First-principles data

## HfZrO4 [Pc], Zn on Hf's site, polar orthorhombic phase, Hf and Zr in alternate (001) planes, charge -1, spin 1/2, about C1 symmetry, nucleus: Zr with 7 O at 2.01 to 2.28 Å, 2.28 Å from the atom with the most spin
PBEsol on HSE06 geometries results
remark: this charge is never the stable one; the isotropic part is numerically unsure by about 3 MHz; the isotropic part lacks core polarization
isotropic hyperfine parameter a for zirconium-91: 7.18 MHz

## monoclinic ZrO2 [P21/c], C on O's site next to F on O's site, charge 0, spin 1/2, on the O site with 4 Zr at a mean 2.21 Å and the O site with 3 Zr at a mean 2.09 Å, about C1 symmetry, nucleus: Zr with 5 O at 2.09 to 2.17 Å, 1 F at 2.22 Å and 1 C at 2.24 Å, 2.24 Å from the atom with the most spin
DD-PBE0 on HSE06 geometries results
remark: this charge is never the stable one; the isotropic part is numerically unsure by about 3 MHz; the isotropic part lacks core polarization
isotropic hyperfine parameter a for zirconium-91: -54.8 MHz

## zircon-type ZrSiO4, aluminum–vacancy defect pair (Al_Si–V_O), charge 0, spin 1/2, about Cs symmetry, nucleus: Zr with 7 O at 2.07 to 2.25 Å, 3.69 Å from the atom with the most spin
PBEsol on HSE06 geometries results
remark: the isotropic part is numerically unsure by about 3 MHz; the isotropic part lacks core polarization
isotropic hyperfine parameter a for zirconium-91: -40.6 MHz